Computed values

Formula  Symmetry  System  Theory  Result
rhombohedral SrRhZnIn  R3m  -  LDA  density of states within about 0.4 eV of the Fermi level 0.547 states/eV per atom
trigonal Ba6PtSb2  P31m  -  r2SCAN+SOC  density of states within about 0.4 eV of the Fermi level 0.883 states/eV per atom
orthorhombic VW2GeSi5  Fmm2  (010) surface plane, 13.6 Å film  SG4  work function 4.28 eV
tetragonal BaFeP  P4/nmm  (100) surface plane, 9.5 Å film  HSE06  work function 2.70 eV